Task: estimate the PBEsol on rescaled r2SCAN geometries result for a free-standing wire, 0.74 nm across and running along [001], of orthorhombic NiSi (space group #62) (periodic Ni₁₀Si₁₀ cell of 20 atoms, current parallel to the wire, at 300 K) (remark: not checked against measurements; partly reconstructed from the ideal cut; very sensitive to the Fermi level).
Answer: ballistic conductance 2.92 G₀, ballistic conductance per cross-sectional area 0.533 ×10¹⁵ S/m², ratio to the bulk's ballistic conductance per area 1.04 and ratio to the bulk's conductivity (at the same constant relaxation time) 0.448

Task: estimate the r2SCAN result for a free-standing wire, 0.79 nm across and running along [100], of cubic Ta (space group #229) (temperature 300 K, axial current flow, 9 atoms in the 1D unit cell) (remark: not checked against measurements; magnetic here, unlike the bulk, perhaps spuriously; functionals differ widely on its moments; its moments gain little, and may vanish with more k-points).
Answer: ballistic conductance 10.2 G₀, ballistic conductance per cross-sectional area 1.60 ×10¹⁵ S/m², ratio to the bulk's ballistic conductance per area 0.909, ratio to the bulk's conductivity (at the same constant relaxation time) 0.767 and share of the ballistic conductance in the majority spin channel 43 %